Computed values

* HF2⁻-mediated Ti–O bond cleavage in the Ti(OH)3-OSi(OH)3 cluster model of titanium silicate in aqueous solution, 3 additional explicit water molecules, 1 M etchant, pathway in which the metal first binds the incoming group: ωB97M-V/C-PCM//B3LYP-D4 (remark: this method missed its lab check; includes the metal's uptake of water; the metal may hold too few waters; forms with a further bridge, which can be much lower, were left out) relative Gibbs energy of the pre-reactive complex (25 °C, separated reactants as zero) -14.9 kJ mol⁻¹, Gibbs free energy of the first intermediate (bond intact, new non-water ligand on the metal) relative to the separated reactants at 25 °C -38.9 kJ mol⁻¹, G_rel(TS2) at 25 °C (Ti–F bond making, isolated reactants = 0) -25.2 kJ mol⁻¹, G(TS3, H transfer) − G(isolated reactants) at 25 °C -35.2 kJ mol⁻¹